DFT results

Q: What does r2SCAN give for the silver manganese selenide AgMn2Se4 in P2/m?
A: The per-atom electron population of the occupied Ag(4d) states is 9.8, the EF-referenced center of mass of the occupied Ag 4d partial DOS is -4.17 eV, the per-atom electron population of the occupied Mn(3d) states is 5.3, the EF-referenced center of mass of the occupied Mn 3d partial DOS is -3.61 eV, the per-atom electron population of the occupied Se(4p) states is 4.7 and the EF-referenced center of mass of the occupied Se 4p partial DOS is -3.25 eV.

Q: What does r2SCAN give for the Y-Rh-Cu compound Y2Rh2Cu in Immm?
A: The per-atom electron population of the occupied Y(4d) states is 1.9, the EF-referenced center of mass of the occupied Y 4d partial DOS is -2.50 eV, the per-atom electron population of the occupied Rh(4d) states is 8.5, the EF-referenced center of mass of the occupied Rh 4d partial DOS is -2.40 eV, the per-atom electron population of the occupied Cu(3d) states is 9.7 and the EF-referenced center of mass of the occupied Cu 3d partial DOS is -2.80 eV.

Q: What does r2SCAN give for the cobalt platinum phosphide CoPtP in F-43m?
A: The per-atom electron population of the occupied Co(3d) states is 7.9, the EF-referenced center of mass of the occupied Co 3d partial DOS is -2.05 eV, the per-atom electron population of the occupied Pt(5d) states is 8.7, the EF-referenced center of mass of the occupied Pt 5d partial DOS is -4.77 eV, the per-atom electron population of the occupied P(3p) states is 3.7 and the EF-referenced center of mass of the occupied P 3p partial DOS is -6.25 eV.

Task: estimate the r2SCAN+rVV10 result for the thallium scandium tin telluride TlScSnTe3 in P21/m.
Answer: per-atom electron population of the occupied Tl(6s) states 1.9, Tl 6s-band center vs. VBM (occupied states) -5.81 eV, per-atom electron population of the occupied Tl(6p) states 1.0, per-atom electron population of the occupied Sc(3d) states 1.7, Sc 3d-band center vs. VBM (occupied states) -2.71 eV and per-atom electron population of the occupied Sn(5s) states 1.6

Task: estimate the r2SCAN result for Na2S2O6·2H2O in Pnma.
Answer: per-atom electron population of the occupied H(1s) states 0.4, H 1s-band center vs. VBM (occupied states) -6.14 eV, per-atom electron population of the occupied S(3p) states 1.8, S 3p-band center vs. VBM (occupied states) -6.13 eV, per-atom electron population of the occupied O(2p) states 4.9 and O 2p-band center vs. VBM (occupied states) -2.64 eV

Q: What does r2SCAN give for LaWBO6 in P21?
A: The per-atom electron population of the occupied B(2p) states is 1.1, the B 2p-band center vs. VBM (occupied states) is -5.14 eV, the per-atom electron population of the occupied O(2p) states is 4.8 and the O 2p-band center vs. VBM (occupied states) is -2.22 eV.

Q: What does r2SCAN give for the Mg-Zr-Zn-Al compound MgZrZnAl in Pmmm?
A: The per-atom electron population of the occupied Zr(4d) states is 3.7, the EF-referenced center of mass of the occupied Zr 4d partial DOS is -1.64 eV, the per-atom electron population of the occupied Zn(3d) states is 9.9, the EF-referenced center of mass of the occupied Zn 3d partial DOS is -7.18 eV, the per-atom electron population of the occupied Al(3p) states is 2.8 and the EF-referenced center of mass of the occupied Al 3p partial DOS is -2.52 eV.

Task: estimate the r2SCAN result for the hafnium manganese antimonide HfMnSb2 in P-3m1.
Answer: per-atom electron population of the occupied Hf(5d) states 3.1, EF-referenced center of mass of the occupied Hf 5d partial DOS -2.58 eV, per-atom electron population of the occupied Mn(3d) states 5.5, EF-referenced center of mass of the occupied Mn 3d partial DOS -3.47 eV, per-atom electron population of the occupied Sb(5s) states 1.6 and EF-referenced center of mass of the occupied Sb 5s partial DOS -9.82 eV